Simulation summary

HSE06 run on an N dangling bond (backed by two Al and one Ga) near the interface of Si3N4 on the polar faces of Al0.25Ga0.75N, 1.0 Å into the Al0.25Ga0.75N from interface 2, the N face, (000-1), of Al0.25Ga0.75N against Si3N4 (remark: one site in one model; this method failed its lab check on Si and SiC) finished: defect transition level above the valence band of Al0.25Ga0.75N for charge 0 → -1, without lattice relaxation after the transition = 2.22 eV, lattice relaxation energy following the vertical 0 → -1 transition = 0.78 eV, defect transition level above the valence band of Al0.25Ga0.75N for charge -1 → 0, without lattice relaxation after the transition = 0.82 eV, lattice relaxation energy following the vertical -1 → 0 transition = 0.62 eV, mass-weighted structural difference between the equilibrium geometries in charge states 0 and -1 = 1.7 amu^½ Å
HSE06 run on N dangling bond bonded to three Al in the Al2O3/Al0.25Ga0.75N(0001) interfacial region, depth 1.3 Å in the Al0.25Ga0.75N, N-polar (000-1) face against Al2O3, interface 2 (remark: one site in one model; this method failed its lab check on Si and SiC; includes rebonding) finished: defect transition level above the valence band of Al0.25Ga0.75N for charge +1 → 0, without lattice relaxation after the transition = 1.90 eV, lattice relaxation energy following the vertical +1 → 0 transition = 1.23 eV, mass-weighted structural difference between the equilibrium geometries in charge states +1 and 0 = 4.2 amu^½ Å